Computed values

compound, space group, case, method, remark, result, measured
CsCl-type LaZn, #221, "(110) surface plane, 10.6 Å thin film", r2SCAN, -, electronic density of states near the Fermi level (within about 0.2 eV) 0.969 states/eV per atom, -
Hf₂Ta₃, #12, "(100) surface plane, 13.8 Å thin film", LDA, -, electronic density of states near the Fermi level (within about 0.2 eV) 1.192 states/eV per atom, -
CoPt, -, "(110) film, about 11 Å thick, with Pd for the outermost Pt", PBE, -, electronic density of states near the Fermi level (within about 0.2 eV) 1.277 states/eV per atom; spin polarization near the Fermi level -72.53 %; maximum local spin moment 2.031 μB, -
W₂Mo, #164, -, LDA, -, electronic density of states near the Fermi level (within about 0.2 eV) 0.512 states/eV per atom; average Fermi velocity 7.979 10⁵ m/s, -
NaSn2, Fmmm, "(100) surface, 11.6 Å film", LDA, doubtful, electronic density of states near the Fermi level (within about 0.2 eV) 0.391 states/eV per atom, -
B2 ScRu, #221, "(110) surface plane, 9.1 Å thin film", LDA, -, electronic density of states near the Fermi level (within about 0.2 eV) 1.000 states/eV per atom, -
CsCl-type RuSi, Pm-3m, "(110) surface, 8.2 Å film", LDA, doubtful, electronic density of states near the Fermi level (within about 0.2 eV) 0.482 states/eV per atom, -
hexagonal TiB₂, -, "(112̄0) surface plane, 10.6 Å thin film", PBE, -, electronic density of states near the Fermi level (within about 0.2 eV) 0.453 states/eV per atom, -
FeB-type TiB, -, "(001) surface plane, 9.1 Å thin film", PBEsol, -, electronic density of states near the Fermi level (within about 0.2 eV) 0.728 states/eV per atom, -
Pd₃PtTe₄, -, "film, in (101̄0) orientation,, thickness ≈ 7 Å, S substituted for the outermost Te", PBEsol, doubtful, electronic density of states near the Fermi level (within about 0.2 eV) 0.733 states/eV per atom, -
4H-NbSe₂, -, "2D slab, 4 monolayers", r2SCAN, -, electronic density of states near the Fermi level (within about 0.2 eV) 0.838 states/eV per atom, -
HfW, #65, "(100) surface plane, 10.0 Å thin film", r2SCAN, -, electronic density of states near the Fermi level (within about 0.2 eV) 1.263 states/eV per atom, -
ordered TiGa₀.₅Al₀.₅, #47, "(110) surface plane, 4.6 Å thin film", PBEsol, -, electronic density of states near the Fermi level (within about 0.2 eV) 1.639 states/eV per atom, -
pyrite CuS₂, -, "(001) surface plane, 5.7 Å thin film", LDA, -, electronic density of states near the Fermi level (within about 0.2 eV) 0.808 states/eV per atom, -
hcp Cu, P63/mmc, "(10-11) surface, 7.9 Å film", SCAN, -, electronic density of states near the Fermi level (within about 0.2 eV) 0.329 states/eV per atom, -
Ag₂Cu₂Al, #160, "(112̄0) surface plane, 5.6 Å thin film", r2SCAN, doubtful, electronic density of states near the Fermi level (within about 0.2 eV) 0.362 states/eV per atom, -
Fe₃NiSi₂, #38, "(010) surface plane, 3.9 Å thin film", PBEsol, -, electronic density of states near the Fermi level (within about 0.2 eV) 0.654 states/eV per atom; spin polarization near the Fermi level -22.13 %; maximum local spin moment 2.048 μB, -
orthorhombic PtSi, Pnma, "(001) surface, 12.0 Å film", PW91, -, electronic density of states near the Fermi level (within about 0.2 eV) 0.315 states/eV per atom, -
bcc Fe, Im-3m, -, PBEsol, -, electronic density of states near the Fermi level (within about 0.2 eV) 0.940 states/eV per atom; average Fermi velocity 4.111 10⁵ m/s; spin polarization near the Fermi level 46.71 %; maximum local spin moment 2.158 μB, "ordered moment 2.18 μB (for Fe, net of 3d and 4s parts, neutron diffraction)"
K₂WCl₆, #225, "(111) surface plane, 5.8 Å thin film", PBE, -, electronic density of states near the Fermi level (within about 0.2 eV) 1.373 states/eV per atom, -
hcp Ag, #194, "(0001) surface plane, 9.5 Å thin film", MS2, -, electronic density of states near the Fermi level (within about 0.2 eV) 0.309 states/eV per atom, -
CoNiCu, -, "(100) film, about 12 Å thick ({0001} on the underlying hexagonal axes), with Rh for the outermost Co", r2SCAN, -, electronic density of states near the Fermi level (within about 0.2 eV) 0.830 states/eV per atom; spin polarization near the Fermi level -53.61 %; maximum local spin moment 1.925 μB, -
GaBSb₂, #156, -, PBE+D3, -, electronic density of states near the Fermi level (within about 0.2 eV) 0.078 states/eV per atom, -
SnSi4C3Ge2, I-4m2, "(100) surface, 6.9 Å film", LDA, -, electronic density of states near the Fermi level (within about 0.2 eV) 0.227 states/eV per atom, -